Simulation summary

| Formula | Space group | Theory | Formation energy per atom [eV/atom] |
|---|---|---|---|
| La10O10TeSe4 | P-3m1 | r²SCAN | -3.4 |
| KZr2Se4 | Cmcm | r²SCAN+rVV10 | -1.6 |
| HfMoC2 | P63/mmc | r²SCAN | -0.6 |
| Pd4LaBaGeSi3 | P21/m | PBEsol | -0.8 |
| Bi3NaO3SICl | Pmma | r²SCAN+rVV10 | -1.2 |
| Li2Y(BH4)S2 | P3 | r²SCAN0 | -1.1 |
| Mo2InCuO8 | P-1 | r²SCAN | -1.8 |
| Nd3Cu2ScS4O28Te4 | P1 | r²SCAN+U | -2.0 |
| BiRhNa | I4/mmm | r²SCAN+rVV10 | -0.2 |
| Au11Cu5Pt2Pd2 | P4/mmm | r²SCAN | -0.1 |
| Zr5Li2N7 | I4/mmm | PBEsol | -1.6 |
| Sn4CdSe5 | P3m1 | r²SCAN+rVV10 | -0.5 |